Calculated properties

When a (110)-oriented slab of AlCuNi (approx. thickness 12 Å, Sn instead of the outermost Al) is calculated with PBEsol, the density of states within about 0.2 eV of the Fermi level is 0.491 states/eV per atom.